First-principles data

formula; symmetry; case; method; remark; result
unpassivated Ge(100) p(2×2) surface with buckled dimers; -; reaction H2O → OH* + H* (dissociative adsorption), 1.28 nm² supercell; transition-state theory on rev-vdW-DF2//r²SCAN+rVV10; r2SCAN+rVV10 missed its lab check on barriers; "log10 of the rate constant in s⁻¹ from the adsorbed state at 300 °C 6.6; log10 of the rate constant in s⁻¹ from the adsorbed state at 400 °C 7.4"
Al3GaP4; P-43m; point defect W_Al, ordered alloy; r²SCAN with HSE06 band edges; -; "ZPL position for hole capture by a center of charge 0 1.45 eV; lattice reorganization energy λ (h⁺ capture, initial q = 0) 0.09 eV; full width at half maximum of the emission band at 300 K for hole capture at charge 0 0.16 eV"